Within r²SCAN with half a core hole, an O atom (neighbours Ga at 1.95 Å (which has 4 O), In at 2.15 Å (5 O), In at 2.20 Å (5 O), In at 2.31 Å (5 O)) in amorphous InGaZnO4 (defect-free, quenched sample 1, 1 eV broadening, energy scale calibrated to ZnO's measured peak) (remark: such values missed their lab check; a learned potential made the glass) is found to have an oxygen K-edge photoabsorption onset (defined by σ reaching 0.25 Mb) of 532.03 eV, an intensity-weighted mean energy of the O K-edge absorption (528–548 eV) of 538.70 eV, a location of the 1st of 5 maxima in the O K-edge absorption cross-section of 533.6 eV, an energy of the 2nd of 5 peaks in the O K-edge XANES of 534.8 eV, an E_peak (O K-edge absorption, peak 3 of 5) of 536.2 eV and an O K-edge XAS peak position (4th of 5 peaks) of 541.4 eV.